compound & system & theory & remark & charge state stable throughout the band gap of amorphous HfO$_{2}$ [e] \\
\hline
an O vacancy with added 2 F near the interface of amorphous HfO2 on amorphous SiO2 & 0.3 Å into the amorphous HfO2 from interface 1 & r2SCAN & one site in one model; shallow levels aren't counted & 0.00 \\